Simulation summary

MnFe2Ni3 in P4/mmm (+1% biaxial strain in the (001) plane) was studied in MACE-MPA-0 (machine-learned potential), where its atomic volume equals 11.6 Å³ per atom.